Computed values

gallium monoarsenide (GaAs), N$_{As}$-H$_{i}$ pair, charge 0, spin 1/2, about C3v symmetry, nucleus: As with 4 Ga at 2.45 to 2.46 Å, 10.3 Å from the atom with the most spin, mean of 3 alike by r²SCAN on HSE06 geometries -> eQV_zz/h at the ⁷⁵As nucleus 1.86 MHz, Voronoi atomic spin population ρ 0.002 electrons